First-principles data

RaCaScPO6 in F-43m / MVS / mean electron mass 1.30 m_e
CdInGaGeN4 in I-4, under uniaxial strain of -3% in the [100] direction, other dimensions fixed / hybrid DFT (HSE06) / mean electron mass 0.16 m_e
MgTiBr6 in R-3 / hybrid DFT (HSE06) (remark: doubtful) / mean electron mass 2.34 m_e
wurtz-stannite MgCu2SiS4 / DFT (PBEsol) / mean electron mass 0.23 m_e
antifluorite dimagnesium carbide, (001)-plane biaxial strain: -2.25%, cell clamped out of plane / hybrid DFT (HSE06) / mean electron mass 0.26 m_e
AuCN in R3m / rVV10 / mean electron mass 0.45 m_e
CsHgN3O6 in R3, biaxial ε_∥ = -1.5%, (0001) plane / WC / mean electron mass 0.43 m_e
Pb2GeO4 in I4/mmm, at 16 GPa / vdW-DF-cx / mean electron mass 0.26 m_e